DFT results

amorphous SiC:H dielectric whose H atomic fraction is 42% (represented by Si40C44H60), one Xe atom, at one cell's lowest site, centred 2.51 Å from the nearest atom of the undisturbed glass, closest contact Xe to H 2.63 Å, at rest by r²SCAN+rVV10 (remark: the glass is a bond-switching model) → maximum guest harmonic frequency in the frozen-host approximation 100 cm-1, 2nd highest harmonic normal-mode frequency of the gas species with the glass network fixed 60 cm-1, harmonic vibrational frequency of the guest's 3rd highest mode with the glass atoms frozen 30 cm-1
a-SiOC (9 at.% C, H-free, Si42C10O64 supercell), one CH4 molecule, at one cell's bottleneck, in a ring of 9 Si and 9 O atoms, centred 2.44 Å from the nearest atom of the undisturbed glass, closest contact H to O 2.21 Å, at the transition state by r²SCAN+rVV10 (remark: the glass is a bond-switching model) → maximum guest harmonic frequency in the frozen-host approximation 3230 cm-1, 2nd highest harmonic normal-mode frequency of the gas species with the glass network fixed 3190 cm-1, harmonic vibrational frequency of the guest's 3rd highest mode with the glass atoms frozen 3180 cm-1, 4th highest harmonic vibrational wavenumber of the guest in the rigid glass 3060 cm-1, 5th highest harmonic vibrational wavenumber of the guest in the rigid glass 1570 cm-1, 6th highest harmonic vibrational wavenumber of the guest in the rigid glass 1560 cm-1